According to r2SCAN, titanium impurity at the CSL Σ5 (310)[001] symmetric tilt boundary in fcc copper (substitutional at the most compressed Cu site, one solute per 0.81 nm²) (remark: this method missed its lab check) has a segregation energy relative to a substitutional site in bulk Cu (negative = favorable segregation) of 0.39 eV.